Compound	Symmetry	System	Functional	Remark	Result
bare (110)-oriented tungsten surface	-	Cl atom (in Cl3MoO; bonded to Mo, and to W of the surface) of the adsorbed product of the step MoOCl4 → MoOCl3* + Cl*, surface coverage 0.88 nm⁻²	r²SCAN ΔSCF on r²SCAN+rVV10 geometries	not checked against measurements; not fully relaxed in its magnetic state; the product may have lower forms	Cl 2p3/2 core-electron binding energy shift (ΔCEBE) relative to Cl bound to Mo in an isolated MoOCl4 molecule once the adsorbate-free substrate's work function is added -2.19 eV; Cl 2p3/2 XPS shift due to initial-state effects, relative to Mo-bound Cl in MoOCl4 vapor, after adding the work function of the surface without adsorbate -0.10 eV; final-state contribution to the Cl 2p3/2 core-level shift relative to Cl bonded to Mo in gas-phase MoOCl4, with the work function of the adsorbate-free surface added -2.09 eV
L12 InMg3	Pm-3m	(110)-oriented single crystal, current in the (110) plane at 90° to [001], completely diffuse boundary scattering at the surfaces	r²SCAN + a Boltzmann size-effect model	not checked against measurements; its bulk resistivity comes from a calculation that missed its lab check	thin-film resistivity at 295 K and 5 nm thickness 15.1 uOhm cm; thin-film resistivity at 295 K and 10 nm thickness 11.0 uOhm cm; thin-film resistivity at 295 K and 20 nm thickness 8.56 uOhm cm